Formula; Symmetry; Functional; Remark; Largest local moment [μB]; Saturation magnetization [T]
CuMg₇O₈; No. 123; r²SCAN+U; the magnetic order is undecided; 0.62; 0.00